Calculated properties

HSE06 predicts that Ni on Mo's site in 3R-MoS2 (space group R3m) (remark: a charge may not be stable; this method missed its lab check) has a lowest stable defect charge state of -2 e.

r2SCAN with HSE06 band edges gives a Ni-on-Ga substitution in Ga7AlAs8 (space group F-43m, No. 216) (ordered-alloy cell, site 4a, As coordination number 4, mean interatomic distance to these As atoms 2.46 Å) (remark: a charge may not be stable; this method missed its lab check) a lowest stable defect charge state of -2 e.

DD-RSH-CAM gives Cu at an interstitial site in luzonite Ga3AlAs4 (space group P-43m, No. 215) (ordered alloy) (remark: a lower state may be missing; the guest may have taken a host atom's site; this method missed its lab check) a lowest stable defect charge state of -1 e.

DD-RSH-CAM gives a Mo-on-Sc substitution in cubic Sc2O3 (Wyckoff 8a site, 6-fold coordinated by O, mean neighbour distance 2.12 Å) (remark: a charge may not be stable) a lowest stable defect charge state of -3 e.

DD-RSH-CAM predicts that a Zr-on-In substitution in InAlP2 (space group P-4m2, No. 115) (remark: a lower state may be missing; a charge may not be stable; a further charge may be stable; this method missed its lab check) has a lowest stable defect charge state of -1 e.

DD-RSH-CAM predicts that a H-on-N substitution in InAl7N8 (space group Cm, No. 8) (chemically ordered alloy, 4b position with a first shell of 3 Al and 1 In at a mean radius of 1.92 Å) (remark: a charge may not be stable; a further charge may be stable) has a lowest stable defect charge state of -1 e.

DD-RSH-CAM gives Cl at an interstitial site in zircon (ZrSiO4) (remark: a lower state may be missing; a charge may not be stable; a further charge may be stable; the carriers may be the host's own; this method missed its lab check) a lowest stable defect charge state of -3 e.

HSE06 predicts that a K-on-Hf substitution in HfZrO4 (space group P2_1, No. 4) (ordered alloy) (remark: a further charge may be stable) has a lowest stable defect charge state of -3 e.

DD-RSH-CAM predicts that Ta on Zn's site in MgZnSe2 (space group P-4m2) (an ordered alloy) (remark: a charge may not be stable) has a lowest stable defect charge state of -1 e.

DD-RSH-CAM predicts that a Fe-on-Ti substitution in Pb2ZrTiO6 (space group R3m, No. 160) (remark: the carriers may be the host's own; a charge may not be stable; this method missed its lab check) has a lowest stable defect charge state of -4 e.

r2SCAN with HSE06 band edges gives Co at an interstitial site in Aurivillius-phase SrBi2Ta2O9 (space group Cmc2_1, No. 36) (remark: a lower state may be missing; a charge may not be stable; a further charge may be stable) a lowest stable defect charge state of -1 e.

HSE06 predicts that Au on Ba's site in rhombohedral BaTiO3 (space group R3m) (remark: a further charge may be stable) has a lowest stable defect charge state of -1 e.